| Compound | Symmetry | System | Theory | Remark | Average nearest-neighbor distance [Å] | Geometric slab thickness excluding atomic radii [Å] | Closest atom–atom distance [Å] |
|---|---|---|---|---|---|---|---|
| lithium manganese arsenide LiMnAs | P4/nmm | (100)-oriented surface, 7.6 Å film | GGA-PBEsol | not the ground state | 2.389 | 6.255 | 2.305 |
| TiO2 | Pnma | (001) surface, 13.5 Å film | GGA-PBEsol | - | 1.831 | 12.23 | 1.771 |